crystal & space group & case & functional & remark & surface energy σ [J/m2] \\
\hline
Bi2Ba7O12(11-20) slab & R32, rhombohedral & - & r2SCAN+rVV10 & - & 0.9 \\
Ga8Pd3Tb3(010) slab & Cmcm, orthorhombic & - & r²SCAN & - & 1.1 \\
In4Cd7Ag4LiSe15I(010) slab & P1, triclinic & - & r²SCAN & - & 0.3 \\
CaBa2B2N4(10-14) slab & R-3m, rhombohedral & - & r2SCAN+rVV10 & may be polar & 1.1 \\
CuNa2Cs3As2(0001) slab & P6_3/mmc, hexagonal & - & r2SCAN+rVV10 & - & 0.2 \\
Ru4SrCsAs4(001) slab & P4/mmm, tetragonal & another cut & GGA-PBEsol & - & 0.5 \\
ordered Zr0.2Ti0.8N(310) slab & I4/m, tetragonal & - & GGA-PBEsol & - & 1.5 \\
Hf2CI2(100) slab & P2_1/m, monoclinic & - & r2SCAN+rVV10 & - & 0.1 \\
NiLa2Si2(010) slab & Cmcm, orthorhombic & no spin & r²SCAN & - & 0.5 \\
AlPd5Ni4Ti2(001) slab & P4/mmm, tetragonal & no spin & r²SCAN & - & 2.0 \\
AlReSi(001) slab & P4/nmm, tetragonal & - & r²SCAN & - & 2.2 \\
NdThCN & P4/nmm & (001) surface & r²SCAN & - & 0.9 \\
Al2InN3(310) slab & Cmc2_1, orthorhombic & - & r²SCAN & - & 2.0 \\
FeNi12Ga2Sb & I4/mmm & (111) surface & r²SCAN & - & 1.8 \\
Ti3W10C13 & P-6 & (13-40) surface & r²SCAN & - & 3.0 \\
ScZn3As3 & P63mc & (0001) surface & r²SCAN & may be polar & 0.6 \\
Sr2Si3O8(100) slab & P2_1, monoclinic & - & r²SCAN & - & 0.8 \\
LaSb3S6(10-2) slab & P2_1/m, monoclinic & - & r2SCAN+rVV10 & - & 0.3 \\
Cs3BiO & Cm & (010) surface & r2SCAN+rVV10 & perhaps lowered by a distortion & 0.3 \\
Zn8Hg7GdPSe8S7(101) slab & Cm, monoclinic & - & r2SCAN+rVV10 & - & 0.5 \\
La8Cs3Ge7Se9(111) slab & Cm, monoclinic & - & r²SCAN & - & 0.4 \\
holmium digermanate pyrogermanate(201) slab & - & - & r²SCAN & perhaps lowered by a distortion & 1.4 \\
Sc2Se2S & C2/m & (10-1) surface & r²SCAN & - & 0.5 \\
LaP3N6 & Pa-3 & (100) surface & r²SCAN & - & 1.4 \\
GaLa3O6(221) slab & Cmc2_1, orthorhombic & - & r²SCAN & - & 1.0 \\
W2TiB4(015) slab & Immm, orthorhombic & - & r²SCAN & - & 2.6 \\
Ir4Ba3Ge16(114) slab & I4/mmm, tetragonal & - & r2SCAN+rVV10 & - & 1.0 \\
ordered Cd0.75Zn0.25Te(11-20) slab & P6_3mc, hexagonal & - & r2SCAN+rVV10 & - & 0.3 \\
AgCa2IO6(101) slab & Pnnm, orthorhombic & - & r²SCAN & - & 0.8 \\
Cd2Hg2TeSe3(110) slab & P-4m2, tetragonal & - & r2SCAN+rVV10 & - & 0.4 \\
W2VO6(110) slab & P4_2/mnm, tetragonal & - & r²SCAN & - & 1.3 \\
CrBi4GdGe6Te15(0001) slab & P3, trigonal & - & r2SCAN+rVV10 & - & 0.2 \\